First-principles data

## tetragonal Ni₂TiZrGe₂ in P-4m2, tetragonal
r2SCAN+rVV10 results
mean atomic volume: 15.7 Å3/atom

## B11 TiAu in P4/nmm, Li substituting for Ti, 1 in 16
r2SCAN results
length of lattice vector a: 3.339 angstrom
lattice parameter c: 6.033 angstrom
avg. dopant–NN distance (14 neighbors): 2.978 angstrom
relative change in volume per atom: -0.094 %

## cubic AlNiMoTa in F-43m, cubic, Mo-site Re, 25% Re
HISS results
average DOS within approximately ±0.4 eV of the Fermi level: 0.218 states/eV per atom

## tetragonal Al₈Au₄CaSi in P4mm, tetragonal, Au-site Ag (site 4 of 4), 1 in 8
r2SCAN-L results
remark: doubtful: it includes the strain energy of another functional's geometry
ΔE_sub: 1.06 eV

## NiAl12 in Im-3, (001) surface, 11.2 Å film
r2SCAN+rVV10 results
surface energy: 1.17 J/m2

## hexagonal PbFrCO₃F in P-6m2, hexagonal, neutral native F interstitial, 28-atom cell
r2SCAN results
greatest distance moved by any host atom: 0.413 angstrom

## monoclinic GaZnAgS₃ in Cm, monoclinic, (0 1 0) slab, 5.7 Å film
r2SCAN results
surface energy: 0.47 J/m2

## ilmenite-type ZnGeO3 in R-3, Mn substituting for Zn, 1 in 8
PBEsol results
ΔE_sub: 0.40 eV